Computed values

- tricarbonyl(1,3-cyclohexadiene)ruthenium adsorbed on Si(100)-(2×1), with one H on each dimer atom, coverage 0.85 per nm², intact: rev-vdW-DF2//r2SCAN+rVV10 (remark: not checked against measurements) adsorbate binding energy E_b (more negative = stronger binding) -0.46 eV
- N2O/α-Al2O3(0001) (clean surface), coverage 0.73 per nm², intact: RPBE-D3//r2SCAN+rVV10 adsorbate binding energy E_b (more negative = stronger binding) -0.49 eV